1. (010) Cu₂NiRh surface (C2/m, No. 12), 6.4 Å film: BLYP total magnetic moment per atom 0.24 μ_B/atom
2. (112̄0) CoIrSrO₆ surface (P312, No. 149), 10.1 Å film: DFT (PBEsol) total magnetic moment per atom 0.06 μ_B/atom
3. Co2Te2ClBr (Pmm2), sheet, 2 layers: hybrid DFT (HSE06) total magnetic moment per atom 0.12 μ_B/atom
4. Fe₄Ge, (110)-oriented film, about 9 Å thick, with Mo for the outermost Fe: DFT (PBEsol) total magnetic moment per atom 0.97 μ_B/atom
5. Ir2Co (C2/m), (100) surface, 9.3 Å film: r²SCAN+rVV10 total magnetic moment per atom 1.03 μ_B/atom
6. PbCo₄Mn₂Sb (P4/mmm, No. 123): DFT (r2SCAN) total magnetic moment per atom 1.39 μ_B/atom
7. BiMnSe3 (P21/m), (010) surface, 5.5 Å film: hybrid DFT (HSE06) total magnetic moment per atom 0.67 μ_B/atom
8. (100) Pt₂FeTa surface (I4/mmm, No. 139), 5.7 Å film: HISS total magnetic moment per atom 0.81 μ_B/atom
9. (101̄1) Ni₄Co surface (R3̄m, No. 166), 8.5 Å film: DFT (PBEsol) total magnetic moment per atom 0.88 μ_B/atom
10. NiMnSe₂ (P3̄m1, No. 164): DFT-LDA (remark: doubtful) total magnetic moment per atom 0.77 μ_B/atom
11. (110) RuTaO₄ surface (I4₁md, No. 109), 9.6 Å film: DFT (PBEsol) total magnetic moment per atom 0.10 μ_B/atom
12. VS (P-6m2), (11-20) surface, 10.9 Å film: DFT-LDA total magnetic moment per atom 0.24 μ_B/atom